TASK on r2SCAN geometries predicts that rhombohedral InGaZnO4 (R3m) with Ce substituting for 25% of the Ga (3.1×10²¹ dopants per cm³) (crystal with Ga and Zn in separate layers, periodic array of neutral dopants, at the undoped r2SCAN lattice, no spin-orbit coupling) (remark: not checked against measurements; dopant states pin the Fermi level, so the carrier count is an estimate) has a mean energy of the lowest minority-spin Ce f level in the conduction band (above the valence band edge) of 4.50 eV, a bottom of the lowest minority-spin Ce f level in the conduction band (above the valence band edge) of 4.11 eV, a top of the lowest minority-spin Ce f level in the conduction band (above the valence band edge) of 4.56 eV, a filling of the lowest minority-spin Ce f level in the conduction band of 0.0 % and a share on Ce of the lowest minority-spin Ce f level in the conduction band of 86 %.